First-principles data

r²SCAN molecular dynamics gives the recoil ejection of TiH from the surface of pristine TiN(100) after an uptake of 8.4 H atoms nm⁻² (single trajectory, 8.8 eV kick to the whole TiH group along the outward normal (4 Ti-N and 1 Ti-H surface bonds, Ti 2.78 Å below the topmost atom), 0.71 nm² surface cell at 0 K) an outward z-displacement of TiH at time 108.99 fs of 3.52 Å, an outward z-displacement of TiH at time 138.99 fs of 4.01 Å, an outward z-displacement of TiH at time 174.99 fs of 4.50 Å and an outward z-displacement of TiH at time 216.99 fs of 5.01 Å.